| Crystal | Symmetry | Theory | Birefringence | Refractive index | experimental value |
|---|---|---|---|---|---|
| Y3Ge6N11 | P4bm | r²SCANh, of the electrons alone, at long wavelengths | 0.009 | 2.250 | - |
| La2MgO4 | Pbam | r²SCAN, of the electrons alone, at long wavelengths | 0.084 | 2.078 | - |
| Gd2WO6 | P212121 | HSE06, on the structure from r²SCAN, of the electrons alone, at long wavelengths | 0.029 | 2.041 | - |
| α-NaAlO2 | R-3m | r²SCAN, of the electrons alone, at long wavelengths | 0.057 | 1.669 | NaAlO2 (Pna21): refractive index 1.566 (at 589 nm) |
| AgThNSe | P4/nmm | HSE06, of the electrons alone, at long wavelengths | 0.038 | 2.858 | - |
| RbBiS2 | R-3m | r²SCAN, of the electrons alone, at long wavelengths | 0.721 | 2.616 | - |
| rhombohedral perovskite lanthanum gallium oxide | - | r²SCANh, of the electrons alone, at long wavelengths | 0.049 | 2.093 | - |
| Pb2TiPoO6 | C2/m | HSE06, of the electrons alone, at long wavelengths | 0.071 | 2.616 | - |
| Cs2Sc(HPO3)2Cl | P-3m1 | r²SCAN, of the electrons alone, at long wavelengths | 0.060 | 1.628 | - |
| Bi3NbO7 | P-1 | HSE06, of the electrons alone, at long wavelengths | 0.075 | 2.353 | - |
| magnesium silicon arsenide (MgSiAs2) | Pna21 | r²SCANh, of the electrons alone, at long wavelengths | 0.063 | 2.854 | - |
| LuZnF5 | C2/c | PBE0, of the electrons alone, at long wavelengths | 0.013 | 1.461 | - |